Computed values

With RPBE ΔSCF on r2SCAN+rVV10 geometries, we obtain for an N atom (bonded to 2 C and Hf; one of 2 alike) of intact adsorbed Hf(NEtMe)4 on bare Ir(111) (coverage 0.63 per nm²) (remark: not checked against measurements) a core-level N 1s binding-energy shift (relative to N bonded to 2 C and Hf in gaseous Hf(NEtMe)4, after adding the adsorbate-free surface's work function) of -0.06 eV. Calculations on a C atom (in a molecule with no bond to the surface; bonded to H, 2 C and Hf; one of 8 alike) of intact adsorbed Hf(MeCp)2Me(OMe) on (0001)-oriented β-Si3N4 with surface concentrations of 6.0 × 10¹⁴ NH2/cm² and 6.0 × 10¹⁴ NH/cm² (adsorbed at a surface density of 0.67 × 10¹⁴ per cm²) with r2SCAN ΔSCF on r2SCAN+rVV10 geometries (remark: its lab check passed, but had no case like this) yield a C 1s binding energy (referenced to the vacuum level of the adsorbate-free surface, calibrated to one measured line) of 288.84 eV. With r2SCAN+rVV10, we obtain for the polar Pca2₁ phase of HfO2 with 3.12 cat.% Ca and 3.12 cat.% W (fully relaxed, one Hf30CaWO64 SQS, uniform switching through the tetragonal P4_2/nmc structure) a mean anion shift relative to the cation sublattice of 0.569 Å and an average dynamical charge per anion along the switching path of -1.95 e. Calculations on the Nb_{Zr}-Si_{Zr} associate in monoclinic ZrO2 (No. 14) (charge 0, spin 1/2, about C1 symmetry, nucleus: Zr with 7 O at 2.03 to 2.31 Å, 3.94 Å from the atom with the most spin) with r2SCAN on HSE06 geometries (remark: hardly checked against measurements for such a metal; the isotropic part lacks core polarization; in a test radical the isotropic part was over 25% off the all-electron value) yield a ⁹¹Zr anisotropic hyperfine coupling constant b (A∥ = a + 2b) of -0.54 MHz. Calculations on Mn_{i} in zincblende Si0.5Ge0.5 (an ordered alloy, charge +1, spin 2, about C3v symmetry, nucleus: Ge with 4 Si at 2.39 to 2.47 Å and 1 Mn at 2.83 Å, 2.83 Å from the atom with the most spin, mean of 3 alike) with r2SCAN on HSE06 geometries (remark: the isotropic part lacks core polarization) yield an a_iso(⁷³Ge) of -2.04 MHz and a b(⁷³Ge) (hyperfine tensor with A∥ = a + 2b) of 0.25 MHz. Calculations on Al/Co-terminated CoAl(110) with one Al atom 4.1 Å below the surface replaced by Sc with rev-vdW-DF2 (remark: this method missed its lab check on pure metals) yield an energy to replace one aluminum atom with scandium using the elemental solids as reservoirs of 0.62 eV. Calculations on one triplet O2 molecule in borophosphosilicate glass with three B and two P to 14 Si (modelled as Si28B6P4O75) (at one cell's bottleneck, in a ring of 5 Si, 3 B, 2 P and 10 O atoms, centred 2.05 Å from the nearest atom of the undisturbed glass, closest contact O to B 2.48 Å, at the transition state) with r2SCAN+rVV10 (remark: the glass is a bond-switching model; the search can miss sites where the gas takes an electron or reacts) yield a highest harmonic vibrational wavenumber of the guest in the rigid glass of 1620 1/cm, a 2nd highest harmonic vibrational wavenumber of the guest in the rigid glass of 280 1/cm, a 3rd highest harmonic frequency of the guest (host atoms fixed) of 220 1/cm, a rigid-host harmonic frequency ω of guest mode 4 (in descending order of frequency) of 150 1/cm and a rigid-host harmonic frequency ω of guest mode 5 (in descending order of frequency) of 130 1/cm. With r²SCAN, we obtain for an O atom (bonded to 4 In; 3.70 Å from the defect) at interstitial H (charge +1; as a hydroxyl; nearest metals Ga at 2.2 Å, Ga at 2.5 Å, In at 2.7 Å, In at 2.8 Å and Ga at 2.8 Å) in amorphous In-Ga oxide (In:Ga = 2:1) (remark: not checked against measurements; a learned potential made the glass; without the cell's charged background, about 0.2 eV higher per unit of positive charge; with the core hole its sign may differ) an O 1s binding energy shift in the initial-state approximation, relative to the O mean in the pristine film of 0.17 eV and an O 1s binding energy shift without final-state effects, relative to the same atom in the absence of the defect of -0.03 eV. With LAK on r2SCAN geometries, we obtain for an H on metal at an O vacancy holding two H (charge +2) in amorphous mixed oxide of indium, gallium and zinc in the atomic proportions 1:4:1 (remark: such values missed their lab check, which had only other elements; a learned potential made the glass; some sites aren't minima in HSE06; some sites include a lasting rearrangement of the glass) a site-averaged ²H NMR quadrupolar coupling magnitude C_Q (9 sites) of 0.073 MHz, a ²H C_Q magnitude (min. of 9 sites) of 0.042 MHz, a maximum magnitude of the ²H quadrupolar coupling constant C_Q over 9 sites of 0.104 MHz, a site-to-site variation in the absolute ²H quadrupole coupling constant C_Q (1σ, 9 sites) of 0.019 MHz, a size of the quadrupole coupling C_Q of ²H, mean over the 3 sites where it's bonded to 1 Ga of 0.078 MHz and a size of the quadrupole coupling C_Q of ²H, mean over the 3 sites where it's bonded to 2 Ga of 0.091 MHz. With DD-r2SCAN, we obtain for the Ti_{Si}-H_{i} associate in 4H-SiC (Si_k site, net magnetic moment 0 μB when the charge is +1 and 1 μB when it is 0) (remark: one charge is never the lowest (negative U)) a mass-weighted displacement ΔQ between charge states +1 and 0 of 2.99 amu^½ Å and a maximum displacement of any atom between the q = +1 and q = 0 geometries of 0.68 Å. Calculations on Y_{Mo} in MoC (No. 187) (chemical potentials bounded by the elemental phases or spontaneous vacancy formation, competing compounds not considered) with PBEsol on r2SCAN geometries (remark: not checked against measurements) yield a solution energy of Y under Mo-rich conditions, relative to bulk Y of 3.52 eV and a solution energy of Y under C-rich conditions, relative to bulk Y of 3.07 eV. Calculations on a C atom (in C5H16NSi, which has no bond to the surface; bonded to 3 H and Si; C-Si 1.86 Å) of reacted SiMe3(NMe2) (turned into C5H16NSi (with H from the slab, with no bond to the surface)) on α-quartz SiO2(10-10) with 7.6 vicinal OH/nm² (adsorbed at a surface density of 0.76 × 10¹⁴ per cm²) with HSE06 ΔSCF on r2SCAN+rVV10 geometries (remark: its lab check passed, but had no case like this; other products may be lower) yield a C 1s binding energy (referenced to the vacuum level of the adsorbate-free surface, calibrated to one measured line) of 291.05 eV.